BEEF-vdW predicts that Ru2Mo2Si3Ge [P4mm, #99] has a DOS within ~0.2 eV of EF of 0.666 states/eV per atom.
DFT-PBEsol predicts that Ti4CdSiC2 [P-6m2, #187] has a DOS within ~0.2 eV of EF of 0.451 states/eV per atom, a Hill shear modulus of 93.46 GPa, a Young's modulus (Voigt–Reuss–Hill average) of 231.7 GPa, a c11 of 296.1 GPa, a c12 of 82.73 GPa and a c13 of 76.00 GPa.
DFT-PBEsol predicts that Zn2InAs2 [I4/mmm, #139] has a DOS within ~0.2 eV of EF of 0.346 states/eV per atom.
rev-vdW-DF2 gives SnTaVS6 [P-31m] (remark: not the ground state) an E_f of -0.82 eV atom⁻¹.
TM predicts that KPtO6I [P312, #149] (remark: doubtful) has an orientationally averaged effective hole mass (harmonic average) of 7.731 m_0.
PET-MAD-S 1.6 (machine-learned potential) predicts that Pb2Zn2SnSe5 [R3m, #160] (remark: doubtful: it relaxed to a cell whose proportions differ from the given one's by over 8%) has a volume of 27.0 Å^3/atom.
WC gives Mg3TeSe2 [Immm, #71] a calculated band gap of 0.85 eV.
BEEF-vdW gives theta-Al2Cu a calculated band gap of 0.00 eV. Experimentally, it has a band gap of 0 eV (Al2Cu type, a metal, no gap).
DFT-HSE06 predicts that Sr2SnCl8 [C2/m] has a calculated band gap of 3.40 eV.
DFT-r2SCAN gives Rb4F3Br [Pmmm, #47] a calculated band gap of 5.06 eV.
PET-OMAD-S (machine-learned potential) gives InAl2P2Bi [Imm2, #44] an E_f of -0.21 eV atom⁻¹.
PBEsol+DMFT predicts that RbRhS2 [R3m] has a largest lasting magnetic moment of any d shell in the paramagnetic regime of 0.034 μB and a largest unscreened (instantaneous) d-shell local moment of 1.161 μB.